Simulation summary

formula  case  method  highest local vibrational mode (LVM) frequency with only this atom allowed to move [cm^-1]
4H-carborundum  defect pair of a substitutional F impurity at the C site and a substitutional Ti impurity at the Si site, 4H polytype, charge -1, C1 symmetry, atom: the defect's F, with 1 Si and 1 Ti as neighbours  HSE06 at r2SCAN's lattice  754